MgZn5O6 (space group P3m1) (+1.6% biaxial strain in the (10-10) plane) was studied in GLLB-SC, where its me* equals 0.27 m_0. LiC (space group Immm, orthorhombic) (+3% (010) biaxial strain, out-of-plane dimension fixed) was studied in GLLB-SC (remark: doubtful: the differences between the cells may be largely numerical noise or rounding), where its me* equals 0.75 m_0. VTa3O10 (space group Pm, monoclinic) ((001)-plane biaxial strain: -1%) was studied in GLLB-SC, where its me* equals 2.97 m_0. Within DFT (r2SCAN), SnSi2O6 (space group C2) (on the lattice of GeSi2O6) is found to have a me* of 0.54 m_0. Ta2SrBa3O9 (space group P-3m1, trigonal) ((11-20)-plane biaxial strain: +2%) was studied in AM05, where its me* equals 0.64 m_0. Experimentally, unstrained ZnS (phase not stated) has an electron mass of 0.28 m_e (300 K). 15R-ZnS ((0001)-plane biaxial strain: -2%) was studied in DFT-LDA, where its me* equals 0.15 m_0. GaCuMg4O6 (space group P2/m, monoclinic) was studied in DFT (PBE), where its me* equals 0.64 m_0. Within DFT (r2SCAN), antifluorite Na2Te is found to have a me* of 0.24 m_0. When unstrained BaTiO3 (P4mm) is measured, the electron mass is 6.5 m_e. cubic BaTiO3 (space group Pm-3m) (-0.8% biaxial strain in the (001) plane) was studied in DFT (PBEsol), where its me* equals 0.56 m_0. Within DFT (PBE), LiAgSbNbO6 (space group R3, rhombohedral) is found to have a me* of 0.64 m_0. Within DFT (PBE), SnBaP2O8 (space group C2/m, monoclinic) (+0.8% uniaxial deformation along [001]) is found to have a me* of 0.70 m_0. Within revTPSS, BaAl2HfO6 (space group P4/mmm) (at 7.5 GPa) is found to have a me* of 0.50 m_0. Within DFT-LDA, Ga3Al3Sb3Bi2As (space group Cm, monoclinic) (at p = 6 GPa) (remark: doubtful) is found to have a me* of 0.17 m_0. SbI3 (space group P63, hexagonal) (-3.6% uniaxial deformation along [11-20]) was studied in GLLB-SC, where its me* equals 0.48 m_0. PdP2 (space group C2/c, monoclinic) ((001)-plane biaxial strain: +1%) was studied in DFT-LDA (remark: doubtful: the gap is so narrow that the bands may be inverted), where its me* equals 0.18 m_0. InGa3P4 (space group R3m, rhombohedral) was studied in DFT-LDA, where its me* equals 0.11 m_0. Within DFT (PBE), ZnCd3S4 (space group P3m1, trigonal) ((0001)-plane biaxial strain: +1.2%) is found to have a me* of 0.13 m_0. Within DFT (PBE), a sheet of GeBi2Te4 (in-plane uniaxial ε = +0.8%, ⊥ shortest lattice translation) is found to have a me* of 0.11 m_0. Within DFT (PBEsol), Zn3CdMg2O6 (space group Cm, monoclinic) ((001)-plane biaxial strain: +1%) is found to have a me* of 0.18 m_0. Within DFT (r2SCAN), Sn2CaBaO6 (space group P4/mmm, tetragonal) is found to have a me* of 0.22 m_0. Within WC, AlScO3 (space group R3c, rhombohedral) (remark: doubtful) is found to have a me* of 2.91 m_0. Na2GeO3 (space group Cmc21, orthorhombic) ((001)-plane biaxial strain: -1.5%) was studied in GLLB-SC, where its me* equals 0.55 m_0. Within DFT (PBE), ScYO3 (space group R3c) (remark: doubtful) is found to have a me* of 2.10 m_0. AlGa3Zn2O8 (space group R-3m, rhombohedral) was studied in DFT (PBEsol), where its me* equals 0.26 m_0. Within DFT (PBEsol), ZrHfO4 (space group I41/a, tetragonal) (-1.2% uniaxial deformation along [001]) is found to have a me* of 0.77 m_0. Within PBE+D3(BJ), AlB5N3P3 (space group Cm, monoclinic) ((001)-plane biaxial strain: -1.6%) (remark: doubtful: the gap is so narrow that the bands may be inverted) is found to have a me* of 0.49 m_0. Within rSCAN, MoW2O9 (space group Cmmm, orthorhombic) (remark: doubtful) is found to have a me* of 0.26 m_0. AlGaP2 (space group P3m1, trigonal) (+1.5% uniaxial deformation along [11-20]) was studied in optB88-vdW, where its me* equals 0.41 m_0. Ga3InSe4 (space group Cm, monoclinic) was studied in PBE+D3(BJ), where its me* equals 0.09 m_0. Within r2SCAN+D3(BJ), AlGa7P8 (space group P-4m2, tetragonal) ((001)-plane biaxial strain: -2.4%) is found to have a me* of 0.32 m_0. Within DFT (PBE), a sheet of SnSSe (+2.25% uniaxial strain in its plane, at right angles to a shortest lattice vector) is found to have a me* of 0.36 m_0. InSc2Y9N12 (space group C2/m, monoclinic) (+1% uniaxial deformation along [001]) was studied in DFT (PBE) (remark: doubtful), where its me* equals 0.25 m_0.